{"formula": "β-Ga2O3", "case": "Pd diffusing interstitially, path: the lowest for long-range travel along one line, charge 0", "xc": "DFT-HSE06", "remark": "not checked against measurements", "migration energy [eV]": 0.44, "volume of migration, defined as +∂E_m/∂p [Å^3]": -0.9, "biaxial strain sensitivity of the activation energy for migration, (001) plane, tension positive [meV/%]": 14, "change in migration barrier per unit tensile strain, uniaxial stress along [100] [meV/%]": -5}